Calculated properties

We ran r2SCAN+rVV10 on an N atom (in C11H24HfN3; bonded to 2 C and Hf; one of 2 alike) of reacted HfCp(NMe2)3 (turned into C11H24HfN3 (with H from the slab, on O)) on amorphous SiO2 with 4.1 OH per nm² (coverage 0.69 per nm²) (remark: one small patch, and a learned potential made the glass; the surface is metastable, as it has a lower form; other products may be lower) and found that its minimum bond distance r_min(N–C) is 1.45 Å, its length of the longest nitrogen–carbon bond is 1.46 Å, its interatomic distance between bonded N and Hf atoms is 2.05 Å and its height above the topmost non-hydrogen atom of the adsorbate-free surface is 1.2 Å.